When VSF<sub>3</sub> (space group P2<sub>1</sub>/c) is calculated with r²SCAN+U, the abs(C<sub>Q</sub>) for S is 42.6 MHz and the highest-frequency S NQR line is 21.6 MHz.